DFT results

formula  space group  system  functional  V/N [Å^3/atom]
Ti7NiSi8  No. 6  -  r²SCAN  14
Sc3GaO6  R3  +3.6% uniaxial strain along [1-100]  MACE-MPA-0 (machine-learned potential)  12